First-principles data

Co₂LaB₂ (I4/mmm, #139), at the lattice parameters of LaTi₂B₂ / SCAN / theoretical band gap 0.00 eV
Y2TaN3O (Immm), at 10 GPa / N12-SX / theoretical band gap 1.24 eV
RbNa2Au3BiSb (R3m) / ωB97X / theoretical band gap 4.28 eV
Co₄CaSrN₄ (I422, #97) / DFT (PBEsol) / theoretical band gap 0.00 eV